{"formula": "interstitial O near the interface of amorphous Al2O3 on bixbyite In2O3(001)", "case": "0.4 Å into the amorphous Al2O3 from interface 2, bonded to 2 Al + 1 In at charge +2, bonded to 4 Al at charge -2", "xc": "hybrid DFT (HSE06)", "remark": "one site in one model; the defect moves or rebonds away from this site; its depth differs with its charge; this method missed its lab check; includes rebonding", "vertical level above valence band of bixbyite In2O3 (charge +1 to 0) [eV]": 2.93, "ionic relaxation energy in charge state 0 after a vertical transition from charge state +1 [eV]": 1.87, "mass-weighted structural difference between the equilibrium geometries in charge states +1 and 0 [amu^½ Å]": 19.0}